crystal, space group, case, functional, formation energy [eV/atom]
RbPaI6, C2/m, -, r2SCAN+rVV10, -1.2
In0.633Ga0.367N, P63mc, random alloy, DFT (r2SCAN), -0.3